Computed values

- La₂AlSe₅ in Pm, no spin: r2SCAN+rVV10 ρ 5.56 g/cm³, cohesive energy (E_coh) 4.99 eV per atom
- HgAs2O6 in P-31m: r2SCAN+rVV10 ρ 7.25 g/cm³, formation energy with respect to competing phases -71 meV per atom, cohesive energy (E_coh) 3.87 eV per atom
- FeP3N6 in Ibam: r2SCAN+rVV10 ρ 3.82 g/cm³, cohesive energy (E_coh) 4.88 eV per atom
- Sc₆MnNi in P-4: r²SCAN ρ 3.73 g/cm³, formation energy with respect to competing phases 87 meV per atom, cohesive energy (E_coh) 4.07 eV per atom, density of states at the Fermi level 0.97 per eV per atom
- Ba₂HgAs₂ in Ibam: r2SCAN+rVV10 ρ 6.36 g/cm³, formation energy with respect to competing phases 52 meV per atom, cohesive energy (E_coh) 3.30 eV per atom
- Mn₃Co₂Ge₅ in P3m1: r²SCAN ρ 6.65 g/cm³, formation energy with respect to competing phases 71 meV per atom, cohesive energy (E_coh) 3.96 eV per atom, density of states at the Fermi level 0.29 per eV per atom
- CaNb₆Ga in I4/mmm: r²SCAN ρ 6.98 g/cm³, formation energy with respect to competing phases 61 meV per atom, cohesive energy (E_coh) 5.53 eV per atom, density of states at the Fermi level 1.08 per eV per atom
- LaCo₂B₂ in I4/mmm: r²SCAN ρ 7.01 g/cm³, formation energy with respect to competing phases -56 meV per atom, cohesive energy (E_coh) 5.59 eV per atom, density of states at the Fermi level 0.40 per eV per atom
- SrIn2O4 in Cmcm: r²SCAN ρ 6.74 g/cm³, cohesive energy (E_coh) 4.77 eV per atom
- MgInSi in Cmcm: r²SCAN ρ 4.19 g/cm³, formation energy with respect to competing phases 61 meV per atom, cohesive energy (E_coh) 2.97 eV per atom, density of states at the Fermi level 0.27 per eV per atom
- Zr₂AlSb₂ in P2₁: r2SCAN+rVV10 ρ 6.97 g/cm³, formation energy with respect to competing phases 44 meV per atom, cohesive energy (E_coh) 4.94 eV per atom, density of states at the Fermi level 0.39 per eV per atom
- CuPd₂F₆ in P2₁/c: r²SCAN ρ 5.48 g/cm³, formation energy with respect to competing phases 7 meV per atom, cohesive energy (E_coh) 3.48 eV per atom
- Ba₃WInP₄ in P2₁/m: r²SCAN ρ 5.40 g/cm³, formation energy with respect to competing phases 95 meV per atom, cohesive energy (E_coh) 4.23 eV per atom, density of states at the Fermi level 0.35 per eV per atom
- ZnSnSbAs in R3m: r2SCAN+rVV10 ρ 5.62 g/cm³, formation energy with respect to competing phases 87 meV per atom, cohesive energy (E_coh) 2.83 eV per atom, density of states at the Fermi level 0.19 per eV per atom
- Sb₂B₄O₈(C₂O₄) in P2₁/c: r2SCAN+rVV10 ρ 3.14 g/cm³, formation energy with respect to competing phases 84 meV per atom, cohesive energy (E_coh) 5.92 eV per atom
- manganous ferrite (MnFe₂O₄) in R-3m: r2SCAN+U+rVV10 ρ 4.56 g/cm³, formation energy with respect to competing phases 135 meV per atom; vs observed: MnFe2O4 (spinel, Fd-3m): density = 5 g/cm³ (X-ray density)
- Ti₂VTeSe₄ in P-1: r2SCAN+rVV10 ρ 5.50 g/cm³, formation energy with respect to competing phases 35 meV per atom, cohesive energy (E_coh) 4.65 eV per atom, density of states at the Fermi level 0.20 per eV per atom
- Ni2MoO5 in P-1: r2SCAN+U ρ 5.21 g/cm³, formation energy with respect to competing phases 62 meV per atom
- MgBeO₂ in Pna2₁: r²SCAN ρ 3.00 g/cm³, formation energy with respect to competing phases 103 meV per atom, cohesive energy (E_coh) 5.67 eV per atom
- NiMo₃Te₃ in C2/m: r2SCAN+rVV10 ρ 7.85 g/cm³, cohesive energy (E_coh) 4.47 eV per atom, density of states at the Fermi level 0.057 per eV per atom
- technetium(VI) oxide (TcO₃) in Pnma: r²SCAN ρ 4.83 g/cm³, formation energy with respect to competing phases 86 meV per atom, cohesive energy (E_coh) 5.06 eV per atom
- Hf3O4H4 in Pmmn: r²SCAN ρ 10.17 g/cm³, formation energy with respect to competing phases 82 meV per atom, cohesive energy (E_coh) 5.78 eV per atom
- Zn₃NiTe₅ in P3: r2SCAN+rVV10 ρ 6.18 g/cm³, formation energy with respect to competing phases 39 meV per atom, cohesive energy (E_coh) 2.90 eV per atom, density of states at the Fermi level 0.19 per eV per atom
- AlHfVO₆ in P2₁/m: r²SCAN ρ 5.42 g/cm³, formation energy with respect to competing phases 79 meV per atom, cohesive energy (E_coh) 6.61 eV per atom
- ZrPd2 in I4/mmm: r²SCAN ρ 9.80 g/cm³, cohesive energy (E_coh) 5.42 eV per atom, density of states at the Fermi level 0.575 per eV per atom
- LiMn₃N in Pm-3m: r²SCAN ρ 4.93 g/cm³, formation energy with respect to competing phases 92 meV per atom, cohesive energy (E_coh) 3.48 eV per atom, density of states at the Fermi level 0.47 per eV per atom
- ScAuGe in Pnma: r2SCAN+D4 ρ 9.68 g/cm³, density of states at the Fermi level 0.119 per eV per atom
- NbGe in P213: r²SCAN ρ 8.12 g/cm³, formation energy with respect to competing phases 69 meV per atom, cohesive energy (E_coh) 5.54 eV per atom, density of states at the Fermi level 0.38 per eV per atom
- WCoBe in Imma: r²SCAN ρ 12.38 g/cm³, formation energy with respect to competing phases 16 meV per atom, cohesive energy (E_coh) 5.64 eV per atom, density of states at the Fermi level 0.60 per eV per atom
- KLaSi in P2₁/m: r²SCAN ρ 2.69 g/cm³, formation energy with respect to competing phases 82 meV per atom, cohesive energy (E_coh) 3.61 eV per atom, density of states at the Fermi level 0.54 per eV per atom
- FeMo2O4 in Ima2: r²SCAN ρ 6.70 g/cm³, formation energy with respect to competing phases 141 meV per atom, cohesive energy (E_coh) 5.57 eV per atom
- K₂Nb₃SbO₁₁ in P1: r²SCAN ρ 5.11 g/cm³, formation energy with respect to competing phases 13 meV per atom, cohesive energy (E_coh) 5.75 eV per atom